Calculated properties

We ran SevenNet-0 (machine-learned potential) on Cd₂Sn₂AsP₃ [No. 42] and found that its bulk modulus K is 53 GPa.